| crystal | space group | case | theory | remark | result |
|---|---|---|---|---|---|
| β-N4Si3 | - | hydrogen–vacancy complex (H_{i}–V_{N}), most favourable atomic arrangement for each defect charge | DFT-HSE06 | it may have changed its form; not checked against measurements | formation enthalpy change of the defect in charge state +2 with +2% equibiaxial strain in the (001) plane, Fermi energy at the valence-band edge -484 meV |
| GaInO4Zn | P2/m, #10 | zinc–lithium complex (Zn_{Ga}–Li_{Zn}), cation-ordered phase, lowest-total-energy configuration at each defect charge | DFT-HSE06 | the supercell may bias an open shell's anisotropy; a charge isn't stable at this strain; not checked against measurements | formation enthalpy change of the defect in charge state +1 with +2% equibiaxial strain in the (001) plane, Fermi energy at the valence-band edge 46 meV |
| OZn | - | hafnium substituting for zinc, most favourable atomic arrangement for each defect charge | DFT-HSE06 | it may have changed its form; not checked against measurements | formation enthalpy change of the defect in charge state +2 with +2% equibiaxial strain in the (001) plane, Fermi energy at the valence-band edge -506 meV |
| khatyrkite (Al2Cu) | - | sulfur substituting for copper | DFT-PBEsol | it may have changed its form; not checked against measurements | change in defect formation energy at +2% biaxial strain in the (001) plane -79 meV |